CHCHCHCC on Ir(100); rev-vdW-DF2; d(C_ads–Ir_surf), shortest 1.98 Å; largest C-C bond length inside the adsorbate 1.46 Å; adsorbate C–H bond length 1.10 Å